Calculated properties

Calculations on Zr$_6$AgSb$_2$ in P$\bar{6}$2m, #189 with r2SCAN yield a plasma frequency of 2.93 eV, a rms Fermi velocity of 3.11 ×10⁵ m/s, a resistivity times mean free path of 18.7 ×10⁻¹⁶ Ω m², a lowest plasma frequency of 1.72 eV, a highest plasma frequency of 4.46 eV and a resistivity times mean free path along best axis of 8.36 ×10⁻¹⁶ Ω m².

Calculations on Y$_2$Sc$_3$Sn$_2$ in C2/m, #12 with r2SCAN yield a plasma frequency of 1.43 eV, a rms Fermi velocity of 1.83 ×10⁵ m/s, a resistivity times mean free path of 46.8 ×10⁻¹⁶ Ω m², a lowest plasma frequency of 0.67 eV, a highest plasma frequency of 2.16 eV and a resistivity times mean free path along best axis of 21.4 ×10⁻¹⁶ Ω m².

Calculations on Sr$_3$Ag$_2$Bi$_3$ in Cmcm, #63 with r2SCAN+rVV10 yield a plasma frequency of 1.92 eV, a rms Fermi velocity of 3.81 ×10⁵ m/s, a resistivity times mean free path of 53.0 ×10⁻¹⁶ Ω m², a lowest plasma frequency of 1.74 eV, a highest plasma frequency of 2.15 eV and a resistivity times mean free path along best axis of 41.1 ×10⁻¹⁶ Ω m².

With r2SCAN, we obtain for Y$_4$Ir in I4/m, #87 a plasma frequency of 2.09 eV, a rms Fermi velocity of 2.30 ×10⁵ m/s, a resistivity times mean free path of 30.6 ×10⁻¹⁶ Ω m², a lowest plasma frequency of 1.58 eV, a highest plasma frequency of 2.85 eV and a resistivity times mean free path along best axis of 19.1 ×10⁻¹⁶ Ω m².

With r2SCAN, we obtain for Zr$_4$AsN$_3$ in P6$_3$/mmc, #194 a plasma frequency of 2.95 eV, a rms Fermi velocity of 4.96 ×10⁵ m/s, a resistivity times mean free path of 29.8 ×10⁻¹⁶ Ω m², a lowest plasma frequency of 2.88 eV, a highest plasma frequency of 2.99 eV and a resistivity times mean free path along best axis of 28.3 ×10⁻¹⁶ Ω m².

With r2SCAN, we obtain for Zr$_6$C$_3$O$_2$N in C2/m, #12 a plasma frequency of 4.80 eV, a rms Fermi velocity of 6.45 ×10⁵ m/s, a resistivity times mean free path of 14.8 ×10⁻¹⁶ Ω m², a lowest plasma frequency of 3.65 eV, a highest plasma frequency of 5.39 eV and a resistivity times mean free path along best axis of 12.3 ×10⁻¹⁶ Ω m².

With r2SCAN, we obtain for Sc$_2$HfZn$_3$ in P4/mmm, #123 a plasma frequency of 3.46 eV, a rms Fermi velocity of 3.62 ×10⁵ m/s, a resistivity times mean free path of 16.3 ×10⁻¹⁶ Ω m², a lowest plasma frequency of 2.93 eV, a highest plasma frequency of 3.70 eV and a resistivity times mean free path along best axis of 14.4 ×10⁻¹⁶ Ω m².

With r2SCAN, we obtain for V$_4$Ni$_2$Rh$_3$ in C2/m, #12 a plasma frequency of 2.88 eV, a rms Fermi velocity of 2.11 ×10⁵ m/s, a resistivity times mean free path of 14.0 ×10⁻¹⁶ Ω m², a lowest plasma frequency of 2.23 eV, a highest plasma frequency of 3.54 eV and a resistivity times mean free path along best axis of 9.12 ×10⁻¹⁶ Ω m².

Calculations on Pd$_4$Ag$_3$Zn in I4/mmm, #139 with r2SCAN yield a plasma frequency of 5.54 eV, a rms Fermi velocity of 9.34 ×10⁵ m/s, a resistivity times mean free path of 15.5 ×10⁻¹⁶ Ω m², a lowest plasma frequency of 5.36 eV, a highest plasma frequency of 5.62 eV and a resistivity times mean free path along best axis of 15.2 ×10⁻¹⁶ Ω m².

Calculations on Ba$_5$Au$_3$ in C2/m, #12 with r2SCAN yield a plasma frequency of 1.73 eV, a rms Fermi velocity of 2.26 ×10⁵ m/s, a resistivity times mean free path of 40.5 ×10⁻¹⁶ Ω m², a lowest plasma frequency of 1.56 eV, a highest plasma frequency of 2.00 eV and a resistivity times mean free path along best axis of 32.1 ×10⁻¹⁶ Ω m².

With r2SCAN, we obtain for Zr$_3$Pd$_{12}$Al in P4/mmm, #123 a plasma frequency of 2.51 eV, a rms Fermi velocity of 5.57 ×10⁵ m/s, a resistivity times mean free path of 46.2 ×10⁻¹⁶ Ω m², a lowest plasma frequency of 1.68 eV, a highest plasma frequency of 2.84 eV and a resistivity times mean free path along best axis of 36.2 ×10⁻¹⁶ Ω m².

Calculations on Zr3Ti3GeSi2 in P-62m with r2SCAN yield a plasma frequency of 2.64 eV, a rms Fermi velocity of 2.84 ×10⁵ m/s, a resistivity times mean free path of 21.3 ×10⁻¹⁶ Ω m², a lowest plasma frequency of 1.66 eV, a highest plasma frequency of 3.92 eV and a resistivity times mean free path along best axis of 9.74 ×10⁻¹⁶ Ω m².

With r2SCAN, we obtain for HfMo$_2$ in Fd$\bar{3}$m, #227 a plasma frequency of 5.13 eV, a rms Fermi velocity of 6.14 ×10⁵ m/s and a resistivity times mean free path of 12.1 ×10⁻¹⁶ Ω m².

Calculations on Nb$_2$MnCo$_9$ in P4/mmm, #123 with r2SCAN yield a plasma frequency of 3.21 eV, a rms Fermi velocity of 2.55 ×10⁵ m/s, a resistivity times mean free path of 15.2 ×10⁻¹⁶ Ω m², a lowest plasma frequency of 2.74 eV, a highest plasma frequency of 3.42 eV and a resistivity times mean free path along best axis of 13.0 ×10⁻¹⁶ Ω m².

Calculations on V$_6$FeNi in Pm$\bar{3}$, #200 with r2SCAN yield a plasma frequency of 2.79 eV, a rms Fermi velocity of 2.36 ×10⁵ m/s and a resistivity times mean free path of 15.7 ×10⁻¹⁶ Ω m².

With r2SCAN, we obtain for V$_{17}$Mn$_3$Si$_{12}$ in Amm2, #38 a plasma frequency of 1.84 eV, a rms Fermi velocity of 1.74 ×10⁵ m/s, a resistivity times mean free path of 28.3 ×10⁻¹⁶ Ω m², a lowest plasma frequency of 1.69 eV, a highest plasma frequency of 2.05 eV and a resistivity times mean free path along best axis of 24.4 ×10⁻¹⁶ Ω m².